Computed values

With r²SCAN, we obtain for Sc2Ag3Ga2 (Cmmm) an E$_{form}$ of -0.36 eV/atom.

With PET-OMat-S (machine-learned potential), we obtain for W$_{6}$S$_{8}$Te$_{3}$Se (Cm, #8) (remark: doubtful: it includes the strain energy of another functional's geometry) an E$_{form}$ of -0.55 eV/atom.